Simulation summary

Compound & Space group & Method & Remark & Highest zone-center phonon frequency [cm-1] \\
\hline
YCuZn & #63 & PET-OMAD-S (machine-learned potential) & without LO-TO splitting & 193 \\